Calculated properties

With PBEsol+DMFT, we obtain for neutral V_{Pb} (site 2 of 2) in TaFe2Pb3O9 (P-3m1, trigonal) (30-atom simulation cell) a long-time d-shell moment in the paramagnet (maximum over sites) of 4.584 μB and a highest instantaneous on-site magnetic moment of the d electrons of 4.626 μB.
Calculations on Ti3Pd4In2 (P-3m1) with PBEsol+DMFT yield a long-time d-shell moment in the paramagnet (maximum over sites) of 0.381 μB, a highest instantaneous on-site magnetic moment of the d electrons of 1.694 μB and a quasiparticle mass renormalisation of 1.284.
Calculations on a neutral Ti vacancy (site 2 of 2) in Ti2Fe2Rh2GaAl (P-4m2) (32-atom cell) with PBEsol+DMFT yield a long-time d-shell moment in the paramagnet (maximum over sites) of 0.970 μB and a highest instantaneous on-site magnetic moment of the d electrons of 1.948 μB.
With PBEsol+DMFT, we obtain for Hf_{Nb} in Ba3FeNb2O9 (P-3m1, trigonal) (sublattice concentration 1/6) a long-time d-shell moment in the paramagnet (maximum over sites) of 4.766 μB and a highest instantaneous on-site magnetic moment of the d electrons of 4.789 μB.